Crystal, Symmetry, Case, Functional, Remark, Result
Ra2ScPtO6, "Fm-3m, cubic", "O-site Cl (Cl_O), substitution level 1/24", r²SCAN, -, density of states within about 0.4 eV of the Fermi level 0.514 states/eV per atom
Al2NP, "P3m1, trigonal", "P-site Sn (Sn_P) (site 2 of 2), substitution level 1/8", LDA, doubtful: it includes the strain energy of another functional's geometry, substitution energy 2.7 eV
MnV3Cr3Ru, Pmmm, -, r²SCAN, "doubtful: a missing or small moment may come from starting with too little spin, or none", bulk modulus 261 GPa
Ba5CrN5, "C2/m, monoclinic", -, r2SCAN50, -, theoretical gap between filled and empty levels 2.033 eV
W2MoS4Te2, "Cm, monoclinic", "two-dimensional (2D) nanosheet, thickness 1 layer", r2SCAN+rVV10, doubtful, ionization energy 4.9 eV
Sc3HfSn2C2, "P3m1, trigonal", "neutral vacant C site (Va_C) (next to 3 Hf and 3 Sc), 32-atom cell, μi = μi(pure element)", PET-OMat-S (machine-learned potential), -, formation energy 2.8 eV
WMo3S4Se4, P-6m2, "neutral Se-on-Mo antisite (next to 6 S), 36-atom cell, from the pure elements", HSE06+D3(BJ), doubtful: it includes the strain energy of another functional's geometry, formation energy 5.9 eV
Ta3W4N7, "P-6m2, hexagonal", -, v2-sregTM, -, density of states within about 0.4 eV of the Fermi level 0.419 states/eV per atom
Pt6Ni5Si, Cmmm, -, r2SCAN+rVV10, -, density of states within about 0.4 eV of the Fermi level 0.923 states/eV per atom; spin polarisation near the Fermi level -58.61 %; largest spin moment on one atom 0.926 μB
Fe6GaGe, P-6m2, -, HISS, "doubtful: the cells may be in different spin or electronic states, so their differences needn't come from the stated change", density of states within about 0.4 eV of the Fermi level 0.293 states/eV per atom; spin polarisation near the Fermi level -21.50 %; largest spin moment on one atom 2.987 μB
Pt5Al3, "Pbam, orthorhombic", "Al-site Tl (Tl_Al) (next to 2 Al and 10 Pt), substitution level 1/12", r²SCAN, -, substitution energy 2.8 eV
YAg2In, -, "(110)-oriented slab, about 10 Å thick, with gold in place of the outermost silver", PBEsol, -, density of states within about 0.2 eV of the Fermi level 0.492 states/eV per atom
ordered SrSn0.75Si0.25, "Pmm2, orthorhombic", -, r²SCAN, -, volume 33 Å³/atom
TaNbRu5Co, "P4/mmm, tetragonal", "Co-site Fe (Fe_Co), substitution level 1/4", PET-OMat-S (machine-learned potential), -, substitution energy 0.2 eV
PdCuZnAl, P4mm, "Ga substituting for Zn, 1 in 8", HSE06, -, density of states within about 0.4 eV of the Fermi level 0.231 states/eV per atom
GdCuO3, "R-3c, rhombohedral", -, r²SCAN, "doubtful: the cells may be in different spin or electronic states, so their differences needn't come from the stated change", density of states within about 0.4 eV of the Fermi level 0.254 states/eV per atom; spin polarisation near the Fermi level -1.73 %
BaCu, "R-3m, rhombohedral", "Ba-site Sr (Sr_Ba), substitution level 1/14", SevenNet-0 (machine-learned potential), -, substitution energy -0.1 eV
Y2ScGa6, "P6/mmm, hexagonal", -, PBEsol, -, volume 19 Å³/atom
BaCaPt2Ga2, P-3m1, "(11-20) surface, 8.8 Å film", r²SCAN, -, theoretical band gap 0.0 eV
delta-Al3Ni2, P-3m1, "Sb substituting for Al (6-fold site), 1 in 18", PBEsol, doubtful, substitution energy 1.2 eV
ordered Hf0.75Ti0.25TaSi, "Amm2, orthorhombic", -, r²SCAN, -, density of states within about 0.4 eV of the Fermi level 0.501 states/eV per atom; shear modulus (Hill average) 130.5 GPa; Young's modulus (Hill average) 316.3 GPa; energy of mixing from TaTiSi and HfTaSi in the P4/mbm structure 5.690 meV/atom; Poisson's ratio (Hill average) 0.212; longitudinal speed of sound in a polycrystal 5.521 km/s
AgCuAl3, "I4mm, tetragonal", "(1 1 0) slab, t_film = 7.9 Å", mBEEF, -, work function 4.5 eV
Sr2NF, Fd-3m, "(001) surface, 7.9 Å film", r²SCAN, -, ionization energy 2.5 eV
NbNi2Al, "P63/mmc, hexagonal", "(11-20) slab, t_film = 10.0 Å", PET-OMat-S (machine-learned potential), -, surface energy 2.2 J/m2